Calculated properties

Formula, System, Theory, Remark, Result
the gas-phase reaction Ru(C2Me2)(CO)4 → Ru(CO)4 + butyne, "C2Me2: 2-butyne, butyne: 2-butyne", a collision-limit estimate on r²SCAN-D4//PBE0-D3(BJ), not checked against measurements, log10 of an upper bound on the high-pressure rate constant in s⁻¹ (200 °C) 7.1; log10 of an upper bound on the high-pressure rate constant in s⁻¹ (300 °C) 9.2; log10 of an upper bound on the high-pressure rate constant in s⁻¹ (400 °C) 10.6
gas-phase reaction Pd(PF3)4 → Pd(PF3)3 + PF3, -, a collision-limit estimate on CCSD(T)//PBE0-D3(BJ), not checked against measurements; at the collision or kT/h limit, log10 of an upper bound on the high-pressure rate constant in s⁻¹ (400 °C) 13.1
gas-phase reaction LaCp2F → LaCp2 + F, -, a collision-limit estimate on ωB97M-V//PBE0-D3(BJ), not checked against measurements, log10 of an upper bound on the high-pressure rate constant in s⁻¹ (200 °C) -56.2; log10 of an upper bound on the high-pressure rate constant in s⁻¹ (300 °C) -43.4; log10 of an upper bound on the high-pressure rate constant in s⁻¹ (400 °C) -34.4
gas-phase reaction Fe(Me-amd)3 → Fe(Me-amd)2 + Me-amd, "Me-amd: N,N'-dimethylacetamidinato", a collision-limit estimate on PBE0-D3(BJ), not checked against measurements; a ground state's spin is unsure, log10 of an upper bound on the high-pressure rate constant in s⁻¹ (200 °C) 0.1
gas-phase reaction ZnCpMe → ZnCp + Me, -, a collision-limit estimate on PBE0-D3(BJ), not checked against measurements, log10 of an upper bound on the high-pressure rate constant in s⁻¹ (200 °C) -14.6; log10 of an upper bound on the high-pressure rate constant in s⁻¹ (300 °C) -8.9; log10 of an upper bound on the high-pressure rate constant in s⁻¹ (400 °C) -4.9
gas-phase reaction TaCl5(AsH3) → TaCl5 + AsH3, -, a collision-limit estimate on CCSD(T)//PBE0-D3(BJ), not checked against measurements, log10 of an upper bound on the high-pressure rate constant in s⁻¹ (200 °C) 12.2
the gas-phase reaction Zr(OH)(OMe)3 → Zr(OH)(OMe)2 + OMe, -, a collision-limit estimate on PBE0-D3(BJ), not checked against measurements, log10 of an upper bound on the high-pressure rate constant in s⁻¹ (200 °C) -31.0; log10 of an upper bound on the high-pressure rate constant in s⁻¹ (300 °C) -22.3; log10 of an upper bound on the high-pressure rate constant in s⁻¹ (400 °C) -16.1
gas-phase reaction MoCl5(AsH3) → MoCl5 + AsH3, -, a collision-limit estimate on CCSD(T)//PBE0-D3(BJ), not checked against measurements, log10 of an upper bound on the high-pressure rate constant in s⁻¹ (200 °C) 12.2
gas-phase reaction PtCl4 → PtCl3 + Cl, -, a collision-limit estimate on CCSD(T)//PBE0-D3(BJ), not checked against measurements; a large T1 diagnostic; the program warned about an electronic state, log10 of an upper bound on the high-pressure rate constant in s⁻¹ (200 °C) -0.6; log10 of an upper bound on the high-pressure rate constant in s⁻¹ (300 °C) 2.5; log10 of an upper bound on the high-pressure rate constant in s⁻¹ (400 °C) 4.6
the gas-phase reaction [Mg(Me-amd)2]2 → 2 Mg(Me-amd)2, "Me-amd: N,N'-dimethylacetamidinato", a collision-limit estimate on r²SCAN-D4//PBE0-D3(BJ), not checked against measurements, log10 of an upper bound on the high-pressure rate constant in s⁻¹ (200 °C) 5.2; log10 of an upper bound on the high-pressure rate constant in s⁻¹ (300 °C) 7.7; log10 of an upper bound on the high-pressure rate constant in s⁻¹ (400 °C) 9.4
gas-phase reaction LaCp2Me → LaCp2 + Me, -, a collision-limit estimate on PBE0-D3(BJ), not checked against measurements, log10 of an upper bound on the high-pressure rate constant in s⁻¹ (200 °C) -10.1; log10 of an upper bound on the high-pressure rate constant in s⁻¹ (300 °C) -5.3; log10 of an upper bound on the high-pressure rate constant in s⁻¹ (400 °C) -1.9
the gas-phase reaction AlH3(thf) → AlH3 + THF, thf: tetrahydrofuran, a collision-limit estimate on r²SCAN-D4//PBE0-D3(BJ), not checked against measurements, log10 of an upper bound on the high-pressure rate constant in s⁻¹ (200 °C) 4.8; log10 of an upper bound on the high-pressure rate constant in s⁻¹ (300 °C) 6.9; log10 of an upper bound on the high-pressure rate constant in s⁻¹ (400 °C) 8.4
gas-phase reaction VPhCl3 → VCl3 + Ph, -, a collision-limit estimate on CCSD(T)//PBE0-D3(BJ), not checked against measurements; the program warned about an electronic state, log10 of an upper bound on the high-pressure rate constant in s⁻¹ (200 °C) -6.4; log10 of an upper bound on the high-pressure rate constant in s⁻¹ (300 °C) -2.0; log10 of an upper bound on the high-pressure rate constant in s⁻¹ (400 °C) 1.2
gas-phase reaction Nb(SiH3)Cl4 → NbCl4 + SiH3, -, a collision-limit estimate on ωB97M(2)//PBE0-D3(BJ), not checked against measurements, log10 of an upper bound on the high-pressure rate constant in s⁻¹ (200 °C) 2.5
the gas-phase reaction Fe(CO)4(PF3) → Fe(CO)4 + PF3, -, a collision-limit estimate on r²SCAN-D4//PBE0-D3(BJ), not checked against measurements; a ground state's spin is unsure, log10 of an upper bound on the high-pressure rate constant in s⁻¹ (200 °C) 1.3
the gas-phase reaction B(SiCl3)Cl2 → BCl2 + SiCl3, -, a collision-limit estimate on r²SCAN-D4//PBE0-D3(BJ), not checked against measurements, log10 of an upper bound on the high-pressure rate constant in s⁻¹ (200 °C) -17.3; log10 of an upper bound on the high-pressure rate constant in s⁻¹ (300 °C) -10.9; log10 of an upper bound on the high-pressure rate constant in s⁻¹ (400 °C) -6.4